Calculated properties

compound; space group; system; theory; remark; result
rutile magnesium fluoride; -; substitutional Sc impurity at the Mg site; r2SCAN with HSE06 band edges; "less sure for a partly filled d or f shell; the host's gap may be too narrow; this method missed its lab check"; "transition level above valence band (+1/0) 7.69 eV; transition level below conduction band (+1/0) 1.78 eV"
YAG (YAG); -; substitutional Ni impurity at the Al site, 16a site, CN = 6 (O), d_avg = 1.92 Å; DD-RSH-CAM; "less sure for a partly filled d or f shell; the host's gap may be too wide; this method missed its lab check"; "transition level above valence band (+1/0) 0.70 eV; transition level below conduction band (+1/0) 7.39 eV; transition level above valence band (0/-1) 2.94 eV; transition level below conduction band (0/-1) 5.15 eV"
ZnInGaO4; R3m; Sb on Ga's site; HSE06; the host's gap may be too narrow; "transition level above valence band (+2/0) 2.72 eV; transition level below conduction band (+2/0) 0.32 eV"
cubic SrTiO3; Pm-3m; Ru on Ti's site; HSE06; "not converged with the cell's size; less sure for a partly filled d or f shell; a charge may not be stable; the host's gap is unsure"; "transition level above valence band (+4/+3) 0.18 eV; transition level below conduction band (+4/+3) 3.15 eV"
baddeleyite (zirconium dioxide); -; substitutional Ge impurity at the Zr site, spin state with total moment 1 μB for defect charge +1 and 0 μB for defect charge 0; DD-r2SCAN; the host itself traps this carrier about as well; "transition level above valence band (+1/0) 1.03 eV; transition level below conduction band (+1/0) 4.98 eV"
substitutional Na on the Sn site in freestanding 1T-SnS₂ monolayer; -; -; dielectric-dependent range-separated hybrid r2SCAN; such values missed their lab check; "transition level above valence band (-1/-2) 3.23 eV; transition level below conduction band (-1/-2) 0.36 eV; transition level relative to the vacuum level (-1/-2) -4.80 eV"
intralayer N interstitial in free-standing monolayer 2H-MoSe₂; -; -; r2SCAN+rVV10; "the same atoms are lower as another defect; such values missed their lab check"; "transition level above valence band (+1/0) 0.14 eV; transition level below conduction band (+1/0) 1.43 eV; transition level relative to the vacuum level (+1/0) -5.44 eV; transition level above valence band (0/-1) 1.80 eV; transition level below conduction band (0/-1) -0.23 eV; transition level relative to the vacuum level (0/-1) -3.78 eV"
zeta-niobium(V) oxide; -; substitutional Ti impurity at the Nb site; HSE06; "less sure for a partly filled d or f shell; the host's gap is unsure; this method missed its lab check"; "transition level above valence band (+3/+2) 0.97 eV; transition level below conduction band (+3/+2) 3.20 eV; transition level above valence band (+2/-1) 1.25 eV; transition level below conduction band (+2/-1) 2.92 eV"